crystal	system	method	remark	result
amorphous HfO2 with 6.7 OH/nm²	reaction O-H* + Hf(NMe2)4 → O-Hf(NMe2)3* + HNMe2 (Hf(NMe2)4 = tetrakis(dimethylamido)hafnium), cell footprint 1.19 nm², gas pressure set to 10 Pa	transition-state theory on optB88-vdW//r²SCAN+rVV10	r2SCAN+rVV10 missed its lab check on sticking probabilities; a lower path may exist; includes a rearrangement of the surface; one patch of a glass that a learned potential made; with estimated vibrations	E_a(from adsorbed state, 250 °C) in the Arrhenius rate law 0.13 eV; log10 of the rate constant from the adsorbed state in s⁻¹ at 250 °C 10.7
the reaction BN(C(CH3)(NCH3))(CH3)* → Me-amd* + B* on Ir(111)	Me-amd: N,N'-dimethylacetamidinate	harmonic transition-state theory on rev-vdW-DF2	this method missed its lab check on barriers	log10 of the rate constant of the forward reaction in s⁻¹ at 200 °C -2.5; log10 of the rate constant of the forward reaction in s⁻¹ at 300 °C 0.1; log10 of the rate constant of the forward reaction in s⁻¹ at 400 °C 2.0; log10(k_rev/s⁻¹) at 300 °C, per site at unit coverages 7.4